Computed values

Task: estimate the r²SCAN result for the L21 SnZrPd2 (111) surface.
Answer: E_vac − E_F 4.70 eV

Task: estimate the r²SCAN+rVV10 result for the RhTi2 (103) surface [I4/mmm].
Answer: E_vac − E_F 4.47 eV